Calculated properties

2×1-reconstructed Si(100) with each dimer atom terminated by one H, reaction Si-H* + MoO2Cl2 → Si-Cl* + MoHO2Cl (ligand's swap with surface hydrogen), surface cell area 1.18 nm²
functional: r2SCAN+rVV10
TS distance between the Si and Cl atoms that become bonded: 2.41 angstrom
TS distance between the Mo and H atoms that become bonded: 1.82 angstrom
transition-state interatomic distance of the Si–H bond broken in the reaction: 1.78 angstrom
transition-state interatomic distance of the Mo–Cl bond broken in the reaction: 2.48 angstrom
lower bound on the imaginary vibrational wavenumber of the transition state: 71 cm⁻¹

Cl-terminated Si₀.₅Ge₀.₅(100)-(2×1) with one Cl per dimer atom, etch step (*GeCl)(*Si)2SiCl + HCl(g) → (*Si)2SiCl2 + *GeHCl (HCl breaking the Si-Ge dimer bond), Si site, nearest neighbors before the step: Cl 2.05 Å, Si 2.34 Å, Si 2.36 Å, Ge 2.47 Å, bond broken: 2.47 Å, cell area: 1.22 nm²
functional: r2SCAN+rVV10
remark: one random arrangement of the alloy
Si-Cl distance at the transition state (a bond that the reaction forms): 2.32 Å
Ge-H distance at the transition state (a bond that the reaction forms): 1.96 Å
chlorine–hydrogen separation in the transition state for the bond that breaks: 1.42 angstrom
silicon–germanium separation in the transition state for the bond that breaks: 3.00 angstrom
ν_imag(TS) (lower bound): 775 cm⁻¹

amorphous SiO2 with 4.1 OH per nm², etch step (*O)3Si(OH) + HCl(g) → (*O)2SiCl(OH) + *OH (HCl breaking the Si-O back bond), at a site where one Si atom starts bonded to O at 1.60, O at 1.63, O at 1.64, O at 1.64 Å, 1.45 nm² cell
functional: r2SCAN+rVV10
remark: one patch of a glass that a learned potential made; one site of one small amorphous model; the surface is metastable, as it has a lower form
silicon-chlorine distance in the transition-state geometry, for the bond that forms: 2.53 angstrom
oxygen-hydrogen distance in the transition-state geometry, for the bond that forms: 1.04 angstrom
chlorine-hydrogen distance in the transition-state geometry, for the bond that breaks: 1.83 angstrom
silicon-oxygen distance in the transition-state geometry, for the bond that breaks: 1.79 angstrom
lower bound on ν‡, the imaginary frequency at the saddle point: 187 cm⁻¹